{"compound": "amorphous Ta2O5", "system": "reaction Ta-O + NH3 → Ta-NH2 + H-O of one molecule with one Ta-O bond, at one 1.92 Å bond picked for a low product, with the attacked Ta bonded to 5 O, and the leaving O to 2 Ta at an angle of 153° to the bond, with the molecule beside it, before it reacts", "method": "r2SCAN+rVV10", "remark": "a learned potential made the glass", "Ta(attacked)–O(leaving) distance [Å]": 1.96, "Ta···N separation of the attacked centre and the guest molecule's N [Å]": 2.21, "separation of the migrating hydrogen from the molecule-derived nitrogen [Å]": 1.02, "leaving O–transferred H separation [Å]": 2.64}